Simulation summary

r2SCAN predicts that Pr4Mg5Ge6 (space group Cmc21) has a compression modulus of 63 GPa.